PF3-precovered (3.7 nm⁻²), Si-terminated Mo3Si(110) with adsorbed SiH3SiH2, in-plane cell area 1.35 nm² by RPBE//rev-vdW-DF2 (remark: the same calculation in rev-vdW-DF2 missed its lab check on clean surfaces; the layer rearranges into a higher form than its reference, and a lower one may exist) → energy of formation from SiH4(g) and H2(g) 0.15 eV
α-cristobalite SiO2(101) with 4.9 single silanols per nm², reaction O-H* + SiCl4 + NMe3 → O-SiCl3* + NMe3·HCl (first ligand exchange), 1.63 nm² cell by transition-state theory on r2SCAN+rVV10 (remark: this method missed its lab check on barriers; a lower path may exist) → log10 k for the surface reaction of the adsorbed reactant (k in s⁻¹, 100 °C) 1.6, log10 k for the surface reaction of the adsorbed reactant (k in s⁻¹, 200 °C) 3.6, log10 k for the surface reaction of the adsorbed reactant (k in s⁻¹, 300 °C) 5.0, log10 k for the surface reaction of the adsorbed reactant (k in s⁻¹, 400 °C) 5.9
N diffusion along the coincidence interface of Mo(110) with N-terminated TiN(111), matched at 14:13 surface cells, rotated by 0.8°, TiN strained by 0.2% and -2.7% by r2SCAN meta-GGA (remark: this method missed its lab check; an idealized interface) → activation energy Q for diffusion parallel to [-111], incl. any defect formation 2.24 eV, activation energy Q for diffusion parallel to [1-12], incl. any defect formation 2.24 eV, activation energy difference relative to bulk diffusion, along the easiest direction 1.44 eV, Qgb − Qv + E_seg (minimum over directions, E_seg < 0 for segregation) -0.43 eV
gaseous Al(C5H15N2Si)3 (C5H15N2Si has SMILES CN(C)[N-][Si](C)(C)C), from the crystal with space group P-1, 4 formula units per primitive cell, hypothetical packing copied from the In analogue by rev-vdW-DF2 → dipole moment magnitude 1.88 D, average length of the Al–N bonds 1.830 Å
germanium, Pt_Ge defect, lowest-energy configuration for each charge state by HSE06 hybrid DFT (remark: the spin is unsure) → ε(+1/0) − E_VBM at ΔV/V = -1.5% (hydrostatic) 0.085 eV, ε(+1/0) − E_VBM at ΔV/V = +1.5% (hydrostatic) 0.099 eV, Fermi level above EV at which the stable charge state changes between +1 and 0, for the lowest-energy defect orientation at +1% strain under uniaxial stress along [110] 0.037 eV
gaseous GeCl3(NHMe), name: trichloro(methylamino)germane by G0W0@ωB97X-D3(BJ)//ωB97X-D3(BJ) (remark: not checked against measurements) → negative of the energy of occupied level 12 relative to vacuum, counted from the highest, degenerate levels grouped 22.5 eV, negative of the energy of occupied level 13 relative to vacuum, counted from the highest, degenerate levels grouped 25.1 eV, negative of the energy of occupied level 14 relative to vacuum, counted from the highest, degenerate levels grouped 26.2 eV, negative of the energy of occupied level 15 relative to vacuum, counted from the highest, degenerate levels grouped 28.1 eV
Hf0.5Zr0.5O2:(Y,Ta) in the polar Pca2₁ phase, on 6.25% and 6.25% of cation sites respectively, (001)-oriented film at +2% biaxial strain, single Hf14Zr14Y2Ta2O64 special quasirandom structure, lowest unconstrained polarization-switching path found for 32 formula units by r2SCAN meta-GGA (remark: not checked against measurements; the path passes a structure below both polar states; its saddle is one of uniform reversal) → switching barrier Eb 3.2 meV per formula unit
three-step thermal ALD cycle Ru(Me-amd)2(CO)2 → CH3CH2I → H2 depositing Ru on Ru(0001), doses: 10 Pa for 2 s then 100 Pa for 10 s then 100 Pa for 10 s, with 5 s purges, Me-amd: N,N'-dimethylacetamidinate by a mean-field microkinetic model on optB88-vdW//rev-vdW-DF2 (worse than guessing on published processes) (remark: this model missed its lab check; the precursor already loosens a ligand as it lands; the model has no sink for the precursor's carbon, so any that stays limits growth; self-limited growth, with solid C favoured) → net Ru gain per ALD cycle at a substrate temperature of 300 °C 1.8 atoms/nm²
monoclinic P21/c Hf0.25Zr0.75O2 with 6.25% cation-site Ca doping and 3.12% of O sites vacant for charge compensation, no applied stress, one SQS realization with cell contents Zr23Hf7Ca2O62 by r2SCAN+rVV10 (remark: not checked against measurements) → relative energy with respect to the ferroelectric Pca2_1 phase -25.7 meV per formula unit
bare Al(111) slab, W atom (in Cl4W; bonded to 4 Cl, and to 4 Al of the surface) of the adsorbed product of the step WCl5 → WCl4* + Cl*, surface coverage 0.91 nm⁻² by r2SCAN ΔSCF on r2SCAN+rVV10 geometries (remark: its lab check passed, but had no case like this; its calibration, in a metal, may not carry over; the product may have lower forms; about the mean of a spin-split line; less sure for a transition metal in a compound) → binding energy of the W 4f7/2 photoemission line (zero at the Fermi level, calibrated using one measured line) 31.57 eV
single-layer MoS2 with an amorphous HfO2 overlayer, Hf atom (bonded to 6 O at 1.95 to 2.69 Å; 2.5 Å from the defect's centre; 2.5 Å into the amorphous HfO2 from the interface) at an O vacancy (charge +2; 1.1 Å into the amorphous HfO2 from the interface) in a stack by HSE06 on HSE06+D3(BJ) geometries (remark: one small model of the interface; the defect has rebonded away from its first site) → ground-state Hf partial charge from intrinsic atomic orbitals 1.52 e
sapphire (alumina), vanadium dopant on an Al site, charge -1, spin 3/2, about C3 symmetry, nucleus: Al with 6 O at 1.80 to 2.00 Å, 3.23 Å from the atom with the most spin, mean of 3 alike by r2SCAN on HSE06 geometries → ²⁷Al quadrupolar coupling constant -4.25 MHz, atomic spin population (Voronoi partitioning) 0.003 electrons
ordered Hf0.5Zr0.5O2 (#7), H_i-Sc_Hf pair, polar orthorhombic phase, Hf and Zr in alternate (001) planes, charge +1, spin 1/2, about C1 symmetry, nucleus: O with 1 Sc at 2.15 Å, 1 Hf at 2.26 Å and 1 Zr at 2.28 Å, with the most spin by r2SCAN on HSE06 geometries → electric quadrupole interaction constant eQV_zz/h of O-17 -11.8 MHz, atomic spin population (Voronoi partitioning) 0.713 electrons
fourth intermediate in the aqueous cleavage of the Ge-O bond of GeF3-OSi(OH)3 (a cluster model of a silicate of Ge) by HCl, 3 further explicit waters, etchant at 1 mol/L, its parts already together, associative path; at this point: adduct by ωB97M-V/SMD//B3LYP-D4 → bond order (Wiberg) of the Ge–O linkage to the departing fragment 0.24, IAO-derived charge of the germanium center 1.68 e, IAO charge q(O) of the leaving atom -0.83 e, Wiberg index of the Ge–Cl bond just formed 0.76
amorphous indium gallium zinc oxide with an atomic ratio of In:Ga:Zn = 1:2:1, In atom (bonded to 6 O at 2.13 to 2.34 Å), quenched sample no. 6, free of defects by r2SCAN meta-GGA (remark: such values missed their lab check, which had only other elements; a learned potential made the glass) → indium-115 quadrupolar coupling C_Q 162 MHz, quadrupolar asymmetry parameter ηQ 0.09
(11-20) surface of α-AlF3, reaction Al(NMe2)2* + F* + HNMe2(g) → Al(NMe2)3* + HF(g) at a top Al atom (originally bonded to 5 F), surface area of 1.39 nm² per cell by rev-vdW-DF2//r2SCAN+rVV10 (remark: not checked against measurements; a state may be metastable) → ΔE of ligand uptake 2.13 eV